First-principles data

r2SCAN predicts that La3ScSn2 (Immm) has an unscreened intraband plasma energy of 2.05 eV, a smallest eigenvalue of the unscreened plasma frequency tensor of 1.65 eV, a ħω of the lowest plasmon of 12.41 eV, a solar absorptance of an opaque sample of 51 %, a fraction of daylight transmitted by a 10-nm-thick film of 33 % and a spectral extent of optical hyperbolicity of 0.00 eV. r2SCAN gives tetragonal Pd<sub>5</sub>Mg<sub>2</sub>As<sub>2</sub> (P4/mmm) an unscreened intraband plasma energy of 3.98 eV, a smallest eigenvalue of the unscreened plasma frequency tensor of 3.75 eV, a ħω of the lowest plasmon of 12.78 eV, a −Re(ε)/Im(ε) at a wavelength of 633 nm of 0.62, a solar absorptance of an opaque sample of 37 % and a fraction of daylight transmitted by a 10-nm-thick film of 27 %. r2SCAN gives orthorhombic Zn<sub>10</sub>Mg<sub>2</sub>Y (Fmmm) an unscreened intraband plasma energy of 5.26 eV, a smallest eigenvalue of the unscreened plasma frequency tensor of 4.52 eV, a ħω of the lowest plasmon of 12.26 eV, a −Re(ε)/Im(ε) at a wavelength of 633 nm of 0.41, a solar absorptance of an opaque sample of 29 % and a fraction of daylight transmitted by a 10-nm-thick film of 12 %. r2SCAN predicts that ThCr2Si2-type HoIr₂Si₂ has an unscreened intraband plasma energy of 4.53 eV, a smallest eigenvalue of the unscreened plasma frequency tensor of 3.92 eV, a ħω of the lowest plasmon of 18.47 eV, a solar absorptance of an opaque sample of 47 %, a fraction of daylight transmitted by a 10-nm-thick film of 32 % and a spectral extent of optical hyperbolicity of 0.00 eV. r2SCAN gives orthorhombic GaNi<sub>2</sub>LaN (Cmcm) an unscreened intraband plasma energy of 3.04 eV, a smallest eigenvalue of the unscreened plasma frequency tensor of 2.70 eV, a ħω of the lowest plasmon of 14.17 eV, a −Re(ε)/Im(ε) at a wavelength of 633 nm of 0.26, a solar absorptance of an opaque sample of 45 % and a fraction of daylight transmitted by a 10-nm-thick film of 31 %. r2SCAN gives tetragonal PtHfBa (P4/nmm) an unscreened intraband plasma energy of 3.54 eV, a smallest eigenvalue of the unscreened plasma frequency tensor of 3.18 eV, a ħω of the lowest plasmon of 6.12 eV, a −Re(ε)/Im(ε) at a wavelength of 633 nm of 0.01, a solar absorptance of an opaque sample of 53 % and a fraction of daylight transmitted by a 10-nm-thick film of 38 %. r2SCAN predicts that tetragonal AgPt<sub>2</sub>Sr<sub>5</sub> (I4/mcm) has an unscreened intraband plasma energy of 2.41 eV, a smallest eigenvalue of the unscreened plasma frequency tensor of 2.21 eV, a ħω of the lowest plasmon of 5.33 eV, a −Re(ε)/Im(ε) at a wavelength of 633 nm of 0.50, a solar absorptance of an opaque sample of 44 % and a fraction of daylight transmitted by a 10-nm-thick film of 43 %. r2SCAN gives tetragonal Pd<sub>3</sub>Zr<sub>2</sub>Mg (P4/mmm) an unscreened intraband plasma energy of 5.09 eV, a smallest eigenvalue of the unscreened plasma frequency tensor of 4.01 eV, a ħω of the lowest plasmon of 11.86 eV, a −Re(ε)/Im(ε) at a wavelength of 633 nm of 0.72, a solar absorptance of an opaque sample of 35 % and a fraction of daylight transmitted by a 10-nm-thick film of 44 %. r2SCAN gives hexagonal Au<sub>2</sub>Th (P6/mmm) an unscreened intraband plasma energy of 4.60 eV, a smallest eigenvalue of the unscreened plasma frequency tensor of 4.47 eV, a ħω of the lowest plasmon of 12.82 eV, a −Re(ε)/Im(ε) at a wavelength of 633 nm of 0.47, a solar absorptance of an opaque sample of 39 % and a fraction of daylight transmitted by a 10-nm-thick film of 32 %. r²SCAN+rVV10 predicts that monoclinic Y<sub>4</sub>AsTe<sub>2</sub>S (P2/m) has an unscreened intraband plasma energy of 3.38 eV, a smallest eigenvalue of the unscreened plasma frequency tensor of 2.40 eV, a ħω of the lowest plasmon of 16.56 eV, a solar absorptance of an opaque sample of 55 %, a fraction of daylight transmitted by a 10-nm-thick film of 54 % and a spectral extent of optical hyperbolicity of 0.65 eV. r²SCAN+rVV10 gives hexagonal RhLaSb (P6<sub>3</sub>/mmc) an unscreened intraband plasma energy of 3.96 eV, a smallest eigenvalue of the unscreened plasma frequency tensor of 3.19 eV, a ħω of the lowest plasmon of 12.74 eV, a solar absorptance of an opaque sample of 49 %, a fraction of daylight transmitted by a 10-nm-thick film of 38 % and a spectral extent of optical hyperbolicity of 0.00 eV. r2SCAN gives orthorhombic Al<sub>2</sub>GaPt<sub>8</sub> (Immm) an unscreened intraband plasma energy of 4.38 eV, a smallest eigenvalue of the unscreened plasma frequency tensor of 4.00 eV, a ħω of the lowest plasmon of 18.56 eV, a −Re(ε)/Im(ε) at a wavelength of 633 nm of 0.16, a solar absorptance of an opaque sample of 36 % and a fraction of daylight transmitted by a 10-nm-thick film of 19 %. r2SCAN gives monoclinic Rh<sub>2</sub>Zr<sub>6</sub>Sc (C2/m) an unscreened intraband plasma energy of 3.25 eV, a smallest eigenvalue of the unscreened plasma frequency tensor of 2.54 eV, a ħω of the lowest plasmon of 16.28 eV, a −Re(ε)/Im(ε) at a wavelength of 633 nm of 0.15, a solar absorptance of an opaque sample of 38 % and a fraction of daylight transmitted by a 10-nm-thick film of 21 %. r2SCAN predicts that monoclinic Zn<sub>2</sub>La<sub>2</sub>Ge (C2/m) has an unscreened intraband plasma energy of 1.59 eV, a smallest eigenvalue of the unscreened plasma frequency tensor of 1.40 eV, a ħω of the lowest plasmon of 12.68 eV, a solar absorptance of an opaque sample of 42 %, a fraction of daylight transmitted by a 10-nm-thick film of 18 % and a spectral extent of optical hyperbolicity of 0.00 eV. r2SCAN gives cubic AgLaSrGe (F-43m) an unscreened intraband plasma energy of 2.34 eV, a ħω of the lowest plasmon of 8.70 eV, a solar absorptance of an opaque sample of 47 %, a fraction of daylight transmitted by a 10-nm-thick film of 19 % and a mean ε2 over 800–2500 nm (interband only, no Drude term) of 21. r2SCAN predicts that orthorhombic GaFe<sub>5</sub> (Cmmm) has an unscreened intraband plasma energy of 5.63 eV, a smallest eigenvalue of the unscreened plasma frequency tensor of 5.51 eV, a ħω of the lowest plasmon of 16.60 eV, a −Re(ε)/Im(ε) at a wavelength of 633 nm of 0.19, a solar absorptance of an opaque sample of 37 % and a fraction of daylight transmitted by a 10-nm-thick film of 27 %. r2SCAN gives orthorhombic Pt<sub>3</sub>IrHf<sub>4</sub> (Pmm2) an unscreened intraband plasma energy of 3.77 eV, a smallest eigenvalue of the unscreened plasma frequency tensor of 3.33 eV, a ħω of the lowest plasmon of 14.11 eV, a −Re(ε)/Im(ε) at a wavelength of 633 nm of 0.01, a solar absorptance of an opaque sample of 43 % and a fraction of daylight transmitted by a 10-nm-thick film of 29 %. r2SCAN predicts that tetragonal ZnMgSr (P4/nmm) has an unscreened intraband plasma energy of 4.96 eV, a smallest eigenvalue of the unscreened plasma frequency tensor of 2.66 eV, a ħω of the lowest plasmon of 10.30 eV, a −Re(ε)/Im(ε) at a wavelength of 633 nm of 1.1, a solar absorptance of an opaque sample of 28 % and a fraction of daylight transmitted by a 10-nm-thick film of 40 %. r²SCAN+rVV10 gives monoclinic NbHfSe<sub>4</sub> (P2/m) an unscreened intraband plasma energy of 3.24 eV, a smallest eigenvalue of the unscreened plasma frequency tensor of 1.11 eV, a ħω of the lowest plasmon of 19.77 eV, a solar absorptance of an opaque sample of 63 %, a fraction of daylight transmitted by a 10-nm-thick film of 58 % and a spectral extent of optical hyperbolicity of 0.41 eV. r2SCAN predicts that hexagonal ZnHf<sub>4</sub>GeC<sub>2</sub> (P-6m2) has an unscreened intraband plasma energy of 3.74 eV, a smallest eigenvalue of the unscreened plasma frequency tensor of 1.33 eV, a ħω of the lowest plasmon of 18.27 eV, a solar absorptance of an opaque sample of 44 %, a fraction of daylight transmitted by a 10-nm-thick film of 29 % and a spectral extent of optical hyperbolicity of 0.00 eV. r²SCAN+rVV10 gives rhombohedral Sr<sub>3</sub>As (R-3m) an unscreened intraband plasma energy of 1.90 eV, a smallest eigenvalue of the unscreened plasma frequency tensor of 1.22 eV, a ħω of the lowest plasmon of 9.13 eV, a solar absorptance of an opaque sample of 63 %, a fraction of daylight transmitted by a 10-nm-thick film of 63 % and a spectral extent of optical hyperbolicity of 0.00 eV. r2SCAN predicts that CaPdCuZn (R3m) has an unscreened intraband plasma energy of 6.40 eV, a smallest eigenvalue of the unscreened plasma frequency tensor of 4.69 eV, a ħω of the lowest plasmon of 7.07 eV, a −Re(ε)/Im(ε) at a wavelength of 633 nm of 1.5, a solar absorptance of an opaque sample of 28 % and a fraction of daylight transmitted by a 10-nm-thick film of 52 %. r2SCAN gives orthorhombic GaZn<sub>2</sub>Ti<sub>2</sub> (Cmmm) an unscreened intraband plasma energy of 4.55 eV, a smallest eigenvalue of the unscreened plasma frequency tensor of 3.82 eV, a ħω of the lowest plasmon of 14.88 eV, a −Re(ε)/Im(ε) at a wavelength of 633 nm of 0.24, a solar absorptance of an opaque sample of 39 % and a fraction of daylight transmitted by a 10-nm-thick film of 28 %. r2SCAN predicts that trigonal ZnAg<sub>2</sub>Mg<sub>6</sub> (P-3m1) has an unscreened intraband plasma energy of 6.86 eV, a smallest eigenvalue of the unscreened plasma frequency tensor of 6.43 eV, a ħω of the lowest plasmon of 11.18 eV, a −Re(ε)/Im(ε) at a wavelength of 633 nm of 1.4, a solar absorptance of an opaque sample of 19 % and a fraction of daylight transmitted by a 10-nm-thick film of 18 %.